Compound & System & Method & Remark & Mean cation Bader charge in cation plane 1 [e] & Mean cation Bader charge in cation plane 2 [e] & Mean cation Bader charge in cation plane 3 [e] & Mean cation Bader charge in cation plane 4 [e] & Mean cation Bader charge in cation plane 5 [e] & Mean cation Bader charge in cation plane 6 [e] \\
\hline
a shorted capacitor of wurtzite Al0.67Sc0.33N (0001) between Ir-ended IrAl(001) electrodes & 8 cation planes thick, ordered alloy with zigzag chains of the rarer cation, CsCl-type IrAl strained to fit the film, abrupt single-domain model, polarized from bottom to top, with one N moved from the film's outermost layer into the electrode at the bottom interface, one per 83 Å², neutral cell, planes counted from the interface that the polarization points away from & r²SCAN+rVV10 & not checked against measurements; the electrode is strained by up to 5.7% & 2.18 & 2.23 & 2.23 & 2.23 & 2.23 & 2.22 \\
short-circuited Al(111)/wurtzite Al0.67Sc0.33N(0001)/Al(111) capacitor & 8 cation planes thick, ordered alloy with zigzag chains of the rarer cation, fcc Al strained to fit the film, abrupt single-domain model, polarized from bottom to top, with one N vacancy in the outermost layer at the bottom interface, one per 55 Å², neutral cell, planes counted from the interface that the polarization points away from & r²SCAN+rVV10 & not checked against measurements; an electrode reconstructed & 1.99 & 2.23 & 2.22 & 2.23 & 2.23 & 2.23 \\
polar orthorhombic Hf0.5Zr0.5O2(111) thin film (space group Pca2_1) with rhodium (111) top and bottom electrodes shorted together & 6 cation planes thick, ordered alloy, fcc Rh strained to fit the film, abrupt single-domain model, polarization counted from cubic fluorite, polarized from bottom to top, with one O vacancy just above cation plane 4 from the bottom (by its place in the cubic fluorite), on a site that is fourfold in the bulk, one per 45 Å², neutral cell, planes counted from the interface that the polarization points away from & r²SCAN+rVV10 & not checked against measurements & 2.59 & 2.67 & 2.67 & 2.48 & 2.62 & 2.52 \\
short-circuited Ru(0001)/ZrO2(111)/Ru(0001) capacitor with a polar Pca2_1 film & 6 cation planes thick, hcp Ru strained to fit the film, abrupt single-domain model, polarization counted from cubic fluorite, polarized from bottom to top, with one O vacancy just under cation plane 2 from the bottom (by its place in the cubic fluorite), on a site that is threefold in the bulk, one per 46 Å², neutral cell, planes counted from the interface that the polarization points away from & r²SCAN+rVV10 & not checked against measurements; the defect may be spread over several sites & 2.51 & 2.67 & 2.68 & 2.68 & 2.68 & 2.52 \\
short-circuited Al(111)/wurtzite Al0.86B0.14N(0001)/Al(111) capacitor & 8 cation layers thick, ordered alloy with zigzag minority-cation chains, fcc Al strained to match the film, abrupt interfaces, single domain, layers numbered from the interface the polarization points away from & r²SCAN+rVV10 & not checked against measurements; the electrode is strained by up to 5.2%; an electrode reconstructed & 2.36 & 2.37 & 2.36 & 2.36 & 2.36 & 2.36 \\
shorted metal/ferroelectric/metal capacitor with a tetragonal BaTiO3 (001) film (space group P4mm) between a SrO-ended SrRuO3(001) bottom contact and an Al(001) top contact & N = 17 cation planes, TiO2 termination, cubic-perovskite SrRuO3 and fcc Al strained into registry with the film, abrupt monodomain model, down-polarized, counting from the top interface & r²SCAN+rVV10 & not checked against measurements; an electrode reconstructed & 2.04 & 1.57 & 2.25 & 1.56 & 2.27 & 1.56 \\
a shorted capacitor of wurtzite AlN (0001) between Cr(001) electrodes & 8 cation planes thick, bcc Cr strained to fit the film, abrupt single-domain model, planes counted from the interface that the polarization points away from & r²SCAN+rVV10 & not checked against measurements & 2.39 & 2.39 & 2.39 & 2.39 & 2.39 & 2.39 \\
short-circuited MoSi2(110)/wurtzite Al0.86Sc0.14N(0001)/MoSi2(110) capacitor & 8 cation planes thick, ordered alloy with zigzag chains of the rarer cation, tetragonal MoSi2 strained to fit the film, abrupt single-domain model, planes counted from the interface that the polarization points away from & r²SCAN+rVV10 & not checked against measurements; the electrode is strained by up to 7.5%; an electrode reconstructed & 2.31 & 2.32 & 2.32 & 2.32 & 2.32 & 2.32 \\
tetragonal BaTiO3(001) thin film (space group P4mm) with platinum (001) top and bottom electrodes shorted together & 17 cation planes thick, ending in TiO2, fcc Pt strained to fit the film, abrupt single-domain model, with Sn in place of all the outermost cations at its top interface, polarized toward the top interface, reached by spontaneous reversal from the opposite polarity, planes counted from the interface that the polarization points away from & r²SCAN+rVV10 & not checked against measurements & 2.19 & 1.57 & 2.28 & 1.57 & 2.28 & 1.57 \\
polar orthorhombic Hf0.5Zr0.5O2(111) thin film (space group Pca2_1) with iridium (111) top and bottom electrodes shorted together & 6 cation planes thick, ordered alloy, fcc Ir strained to fit the film, abrupt single-domain model, polarization counted from cubic fluorite, with 1 O added for each outermost cation at its top interface, polarized toward the top interface, planes counted from the interface that the polarization points away from & r²SCAN+rVV10 & not checked against measurements & 2.61 & 2.67 & 2.67 & 2.67 & 2.67 & 2.63 \\
short-circuited IrO2(100)/Hf0.5Zr0.5O2(001)/IrO2(100) capacitor with a polar Pca2_1 film and O-terminated electrodes & 8 cation planes thick, ordered alloy, rutile IrO2 strained to fit the film, abrupt single-domain model, polarization counted from cubic fluorite, with 1 O added for each outermost cation at its top interface, polarized toward the top interface, planes counted from the interface that the polarization points away from & r²SCAN+rVV10 & not checked against measurements & 2.65 & 2.66 & 2.67 & 2.67 & 2.67 & 2.67 \\
short-circuited TaN(111)/Hf0.5Zr0.5O2(001)/TaN(111) capacitor with a polar Pca2_1 film and Ta-terminated electrodes & 8 cation planes thick, ordered alloy, rock-salt TaN strained to fit the film, abrupt single-domain model, polarization counted from cubic fluorite, with 1/2 O added and 1/2 H added for each outermost cation at its top interface, polarized toward the top interface, planes counted from the interface that the polarization points away from & r²SCAN+rVV10 & not checked against measurements; an electrode reconstructed & 2.30 & 2.66 & 2.67 & 2.67 & 2.67 & 2.67 \\
tetragonal PbZr0.5Ti0.5O3(001) thin film (space group P4mm) with nickel (001) top and bottom electrodes shorted together & 16 cation planes thick, ending in (Zr,Ti)O2 below and PbO above, ordered alloy, fcc Ni strained to fit the film, single domain, polarized away from the top interface, planes counted from the interface that the polarization points away from & r²SCAN+rVV10 & not checked against measurements; an interface reacted & 1.23 & 2.44 & 1.39 & 2.46 & 1.40 & 2.46 \\
short-circuited TiN(111)/ZrO2(001)/TiN(111) capacitor with a polar Pca2_1 film and Ti-terminated electrodes & 8 cation planes thick, rock-salt TiN strained to fit the film, abrupt single-domain model, polarization counted from cubic fluorite, with 1 O added for each outermost cation at its top interface, polarized away from the top interface, planes counted from the interface that the polarization points away from & r²SCAN+rVV10 & not checked against measurements & 2.67 & 2.68 & 2.68 & 2.68 & 2.68 & 2.68 \\